MACE-MPA-0 (machine-learned potential) run on rhombohedral Sc2PbSb (R-3m) finished: lowest optical phonon at the zone centre (negative if imaginary) = 82.92 cm⁻¹
DFT (PBEsol) run on monoclinic Ag2HgGeTeS3 (Cm) finished: formation energy = -0.18 eV per atom